Calculated properties

YMg4Cu (Cmmm), r2SCAN structure, axes c < a < b by HSE06 + Boltzmann transport with a constant mean free path (remark: not checked against measurements) → transverse orbital magnetoresistance Δρ/ρ at Bλ = 100 T nm (averaged over three axes) 8.3 %, transverse orbital magnetoresistance Δρ/ρ at Bλ = 1000 T nm (averaged over three axes) 110 %, longitudinal orbital MR ratio [ρ(B) − ρ(0)]/ρ(0) at Bℓ = 100 T nm, three-axis mean 4.3 %, longitudinal orbital MR ratio [ρ(B) − ρ(0)]/ρ(0) at Bℓ = 1000 T nm, three-axis mean 38 %
Ni-terminated δ-Ni2Si(100) with Mo substituted for one Si atom 3.5 Å below the surface, cell edges b₀ < a₀ < c₀ by RPBE on rescaled rev-vdW-DF2 geometries (remark: the same calculation in rev-vdW-DF2 missed its lab check on pure metals; the clean slab may be magnetic; metastable, as a structure with a displaced host atom lies lower) → Mo_Si defect formation energy with chemical potentials from solid Mo and solid Si 2.66 eV
amorphous 4:2:3 indium-gallium-zinc oxide, Ga atom (neighbours O at 1.82, 1.89, 1.94 and 2.19 Å; H at 1.68 Å; nearest metal Zn at 3.03 Å; 1.68 Å from the defect) at an O vacancy holding one H (charge -1; as H on metal; the missing O was bonded to 2 In and 1 Ga; nearest metals Ga at 1.7 Å, In at 2.1 Å, Zn at 2.7 Å, In at 3.4 Å and Zn at 3.5 Å) by r²SCAN (remark: not checked against measurements; a learned potential made the glass; it may ionize in a larger cell; metals trap two of the electrons, and in HSE06 such forms are almost never as stable as charge +1; includes a lasting rearrangement of the glass; without the cell's charged background, about 0.2 eV higher per unit of positive charge; with the core hole its sign may differ) → initial-state Ga 1s core-level binding energy shift relative to the Ga average in the defect-free film 0.29 eV, Ga 1s BE shift (initial state only, same atom, defective minus pristine) 0.29 eV
wurtzite GaN co-doped with Li (12.5% of cation sites) and Si (25% of cation sites), fully relaxed, single Ga30Si12Li6N48 SQS, single domain by LDA (remark: not checked against measurements) → piezoelectric tensor element e33 0.86 C m⁻², piezoelectric tensor element e31 -0.42 C m⁻², piezoelectric tensor element e15 -0.28 C m⁻², effective piezoelectric stress coefficient e31,f of a clamped film -0.63 C m⁻²
aqueous-phase Si–O bond scission via O-attack of NH2OH on the SiO2 model cluster Si(OSiH3)F2-OSiH3, associative attack at 1 molar etchant, with 3 more water molecules included explicitly by r2SCAN-D4/SMD//B3LYP-D4 (remark: this method missed its lab check; the change with temperature is unreliable) → log₁₀(k_TST/s⁻¹) per bond (80 °C, [etchant] = 1 M) 5.2
amorphous InGaZnO4 of low density (5.24 g/cm³), In atom (bonded to 5 O at 2.03 to 2.18 Å), defect-free, quenched sample 4 by r²SCAN (remark: such values missed their lab check, which had only other elements; a learned potential made the glass) → C_Q(¹¹⁵In) -171 MHz, asymmetry parameter of the nuclear quadrupole interaction 0.84
GaN, N vacancy next to substitutional As on the N site, charge 0, spin 1/2, about Cs symmetry, nucleus: Ga with 3 N at 1.94 to 1.99 Å, with the most spin, mean of 2 alike by DD-PBE0 on HSE06 geometries (remark: the isotropic part lacks core polarization) → ⁶⁹Ga isotropic hyperfine coupling 748 MHz, anisotropic part (A∥ − a_iso)/2 of the ⁶⁹Ga hyperfine interaction 36.4 MHz
tetragonal (P42/nmc) ZrO2 with Y on 12.5% of the cation sites and compensating vacancies on 3.12% of the O sites, with the dopants filling adjacent cation planes in turn, normal to the polar phase's c axis, stress-free, Zr28Y4O62 cell by r2SCAN+rVV10 (remark: this method missed its lab check; the tetragonal cell is distorted, and is tetragonal only on average; the cell is held, and may deform if free; the atoms moved further after the cell was relaxed, which leaves some stress) → ε_r^S (static, mean) 32.8, smallest principal value of ε_r^S (static) 30.4, ε_2^S (static, ε_1^S ≤ ε_2^S ≤ ε_3^S, principal values) 33.8, ε_max^S (static, largest principal value) 34.2